Compound	Space group	Functional	Result	experiment
LiNbO2	P63/mmc	r²SCAN, for its lowest face	specific surface energy 1.14 J/m2; ionization potential of the surface 1.29 eV	-
Fe2NiPt2	C2/m	DFT-r2SCAN	density 13.95 g/cc; decomposition energy ΔEd (compound minus competing phases) 57 meV atom⁻¹; E_coh 5.31 eV atom⁻¹; DOS at EF 0.64 per eV per atom	-
rhombohedral double perovskite La2NiMnO6	-	r²SCAN+U	total magnetic moment per atom 0.50 μB/atom	La2NiMnO6 (double perovskite, P21/c): saturation moment per atom 0.496 μB (ceramic, low temperature)
CdTa2O6	P-31m	DFT-r2SCAN	total magnetic moment per atom 0.00 μB/atom	-
Y3AlO6	R-3	r²SCANh	calculated minimum vertical gap between the valence and conduction bands 6.16 eV; density 4.99 g/cc; decomposition energy ΔEd (compound minus competing phases) 61 meV atom⁻¹	-
LiMg5Ni2O8	P4/mmm	DFT-r2SCAN	volume 8.9 Å³ per atom	-
TlPt2S3	R-3m	DFT-HSE06	calculated Eg 1.53 eV	-
Mn(HCO3)2	C2/c	r²SCAN+U+rVV10	density 3.01 g/cc	-